Simulation summary

When YAg(SeO4)2 in R-3, rhombohedral is calculated with r²SCAN, the valence-band hole effective mass within the ab plane is 3.8 m_e and the effective mass of holes in the c direction is 47 m_e.
We ran r2SCAN+rVV10 on Ca5PbSe6 in C2/m, monoclinic and found that its energy separation between the two highest valence bands is 0.18 eV.
We ran r2SCAN+rVV10 on Sn3S4 in R-3m and found that its imaginary part of the interband dielectric function at 3 eV is 15 and its imaginary part of the interband dielectric function at 5 eV is 9.1.
We ran r²SCAN on BaYNi2P2 in P-3m1, trigonal and found that its plasma frequency ωp is 3.76 eV, its rms band velocity at the Fermi level is 5.79 ×10⁵ m/s, its interconnect figure of merit ρλ is 20.5 ×10⁻¹⁶ Ω m², its ωp,min is 1.57 eV, its largest principal value of ωp is 4.48 eV and its ρλ along the most favorable axis is 14.6 ×10⁻¹⁶ Ω m².
When (NH4)2CrCl6 in Fm-3m is calculated with r2SCAN+U+rVV10, the theoretical Eg is 0.06 eV.
We ran r²SCAN on Ba2Cu4GaGe3 in P-4m2, tetragonal and found that its atomic volume is 20.0 A^3/atom.
When Ba2Ag2Au4Al in I4/mmm is calculated with r²SCAN, the imaginary part of the interband dielectric function at 3 eV is 7.0 and the imaginary part of the interband dielectric function at 5 eV is 4.7.
We ran r2SCAN+rVV10 on ScPSe3S in P-1, triclinic and found that its atomic volume is 24.6 A^3/atom.
We ran r2SCAN+rVV10 on CsTlCdCl6 in P312 and found that its energy separation between the two highest valence bands is 0.00 eV.
When Sc5GaTe4 in I4/m, tetragonal is calculated with r²SCAN, the atomic volume is 24.8 A^3/atom.
We ran r²SCAN on BiCmRu2O7 in Imma, orthorhombic and found that its enthalpy of formation is -1.75 eV per atom.
When K2NdPmS4 in P2/m, monoclinic is calculated with r2SCAN+rVV10, the atomic volume is 27.2 A^3/atom.
When V3Si2 in P4/mbm, tetragonal is calculated with r²SCAN, the imaginary part of the interband dielectric function at 3 eV is 14 and the imaginary part of the interband dielectric function at 5 eV is 9.2.
We ran r2SCAN + spin-orbit coupling on C8H10O4 in P21/c, monoclinic and found that its VB spin splitting is 0.00 meV, its α (VB spin splitting) is 0.00 eV Å, its conduction-electron spin splitting is 0.00 meV and its conduction-band spin-splitting coefficient α is 0.00 eV Å.
When V5Al2H2 in C2/m, monoclinic is calculated with r²SCAN, the V 3d orbital occupancy per atom is 4.0, the barycentre of the filled part of the V 3d band referenced to the Fermi energy is -1.55 eV, the Al 3p orbital occupancy per atom is 2.5, the barycentre of the filled part of the Al 3p band referenced to the Fermi energy is -2.84 eV, the H 1s orbital occupancy per atom is 1.2 and the barycentre of the filled part of the H 1s band referenced to the Fermi energy is -7.13 eV.
We ran r²SCAN on Ta6CrRu in I4/mmm, tetragonal and found that its real part of the relative permittivity at 633 nm is -0.12 and its imaginary part of the relative permittivity at 633 nm is 24.
We ran r²SCAN on W5N6 in P63/mcm, hexagonal and found that its average atomic basin volume of tungsten from Bader analysis is 11.2 Å3 and its average atomic basin volume of nitrogen from Bader analysis is 10.0 Å3.
When Li2TlIO6 in R3 is calculated with r²SCAN, the O 2p orbital occupancy per atom is 5.0 and the O 2p-band center vs. VBM (occupied states) is -2.15 eV.
When C8H24FeGe4N2S10 in I-4 is calculated with r2SCAN+rVV10, the shear elastic modulus is 9.7 GPa, the modulus of elasticity is 25.0 GPa, the Poisson ratio is 0.28, the mass per unit volume is 2.18 g/cc, the bulk modulus −V(∂P/∂V) is 19.0 GPa and the universal elastic anisotropy index is 0.60.
When WMnRhIr in Pmmm, orthorhombic is calculated with r²SCAN (remark: metallic, and in good metals electrons carry most of the heat), the bulk/shear modulus ratio is 1.76, the longitudinal sound velocity is 5.16 km s⁻¹, the transverse elastic wave velocity vt is 2.93 km s⁻¹, the mean sound velocity vm is 3.26 km s⁻¹, the T_Debye is 403 K and the lower limit of lattice thermal conductivity is 1.1 W/(m·K).
We ran r2SCAN+rVV10 on Tl2AgNp3S8 in Cm and found that its Tl 6s orbital occupancy per atom is 1.9, its Tl 6s-band center vs. VBM (occupied states) is -4.10 eV, its Tl 6p orbital occupancy per atom is 0.9, its Ag 4d orbital occupancy per atom is 9.7, its Ag 4d-band center vs. VBM (occupied states) is -3.67 eV and its Np 6d orbital occupancy per atom is 2.3.
When Sr2LaZn6 in P6/mmm, hexagonal is calculated with r²SCAN, the average atomic basin volume of strontium from Bader analysis is 20.1 Å3, the average atomic basin volume of lanthanum from Bader analysis is 25.6 Å3 and the average atomic basin volume of zinc from Bader analysis is 25.4 Å3.
We ran r²SCAN on La2Cu3Ga4Ge in P-4m2, tetragonal and found that its reflectance at a wavelength of 450 nm is 54 %, its reflectance at a wavelength of 550 nm is 55 %, its reflectance at a wavelength of 633 nm is 58 % and its reflectance at a wavelength of 650 nm is 58 %.
When La3Pd2Si3 in Cmcm, orthorhombic is calculated with r²SCAN, the average net Bader charge per La atom is 1.54 e, the average net Bader charge per Pd atom is -1.04 e and the average net Bader charge per Si atom is -0.84 e.